Crystal & Space group & Functional & Result \\
\hline
beta-Ca$_{2}$(SO$_{4}$)$_{2}$·H$_{2}$O & - & r2SCAN & electron mass (in the ab plane) 0.63 m_e; electron mass (along c) 0.64 m_e \\
K2SrAsS4 & P1 & r2SCAN+rVV10 & electron mass (at 9° from [011]) 0.76 m_e; electron mass (at 22° from [10−1]) 2.1 m_e; electron mass (at 12° from [1−11]) 9.7 m_e \\
Nd$_{3}$EuO$_{4}$Cl$_{4}$ & Pmm2 & r2SCAN & electron mass (along a) 3.0 m_e \\
CrAsS$_{4}$ & C2/m & r2SCAN+rVV10 & electron mass (at 2° from c) 0.91 m_e; electron mass (along b) 1.1 m_e; electron mass (at 2° from the normal to the bc plane) 2.1 m_e \\
MgCoPdO4 & Imma & r2SCAN+U & electron mass (along a) 0.77 m_e; electron mass (along b) 0.78 m_e; electron mass (along c) 0.85 m_e \\
CaAgTeBr & R$\bar{3}$m & r2SCAN+rVV10 & electron mass (in the ab plane) 0.33 m_e; electron mass (along c) 0.29 m_e \\
LaB2O4F & Pbca & r2SCAN & electron mass (along b) 28 m_e; electron mass (along c) 49 m_e \\
Ca2GeSe4 & Ama2 & r2SCAN+rVV10 & electron mass (along c) 0.39 m_e; electron mass (along a) 0.46 m_e; electron mass (along b) 0.55 m_e \\
C$_{6}$H$_{9}$ClN$_{4}$O$_{5}$ & P$\bar{1}$ & r2SCAN+rVV10 & electron mass (at 17° from [1−10]) 2.2 m_e; electron mass (at 17° from [111]) 9.4 m_e; electron mass (at 16° from the normal to the ab plane) 18 m_e \\
USnBr$_{6}$ & P$\bar{1}$ & r2SCAN+rVV10 & electron mass (at 4° from a) 40 m_e \\
europium(II) tetraborate & Pmn2$_{1}$ & r2SCAN & electron mass (along a) 1.2 m_e; electron mass (along c) 1.4 m_e; electron mass (along b) 2.6 m_e \\
LiHCO3 & P-1 & r2SCAN+rVV10 & electron mass (at 2° from [1−10]) 1.8 m_e; electron mass (at 26° from [110]) 2.8 m_e; electron mass (at 2° from the normal to the ab plane) 19 m_e \\